{"compound": "HfZrO4", "space_group": "P-1", "system": "C on Hf's site, an ordered alloy", "method": "HSE06", "remark": "this charge state isn't settled", "distance between C and its nearest neighbor O in the +4 charge state [Å]": 1.26, "off-center displacement of C (charge state +4) [Å]": 1.25, "distance between C and its nearest neighbor O in the +2 charge state [Å]": 1.27, "off-center displacement of C (charge state +2) [Å]": 1.33, "distance between C and its nearest neighbor O in the +1 charge state [Å]": 1.27, "off-center displacement of C (charge state +1) [Å]": 1.32}